Computed values

crystal & space group & method & shear modulus [GPa] & Young's modulus [GPa] & lateral contraction ratio ν & calculated density [g/cm^3] & modulus of hydrostatic compression [GPa] & universal anisotropy \\
\hline
AgSeF6 & Fm-3m & DFT-r2SCAN & 12.7 & 35.2 & 0.38 & 3.51 & 49.5 & 10 \\